First-principles data

TiI4 adsorbed on α-cristobalite SiO2(101) with 2.4 –OSi(CH3)3 and 2.4 –OH per nm², coverage 0.61 per nm², intact
functional: rev-vdW-DF2//r2SCAN+rVV10
remark: not checked against measurements; distant slab atoms move, so it may depend on the cell's size; one of several forms of this termination
E_slab+ads − E_slab − E_ads,free: -0.46 eV